Simulation summary

a-In-Zn-O (cation ratio In:Zn = 5:1), Zn atom (bonded to 4 O at 1.91 to 2.01 Å), defect-free, melt-quenched sample 5 | HSE06 on r2SCAN geometries (remark: such values missed their lab check; a learned potential made the glass) | ⁶⁷Zn quadrupole coupling constant (C_Q) -21.1 MHz
bare Ni(111) substrate, ordered monolayer of the phosphonic acid C8H19O3P (R-PO(OH)2 → RPO3* + H2, R = octyl), 1-molecule cell, 4.81 molecules/nm² | optB88-vdW on rev-vdW-DF2 geometries (remark: this kind of calculation missed its lab check; such changes were mostly too negative; noisy by about 0.05 eV) | ΔΦ -1.14 eV